Calculated properties

Calculations on Y4AsPSe3 [P-6m2] with TPSS (remark: doubtful: the cell and its end members may not have kept one structure) yield an energy relative to the composition-weighted average of Y4As2Se3 and Y4P2Se3 in their P-6m2 forms of -7.165 meV/atom.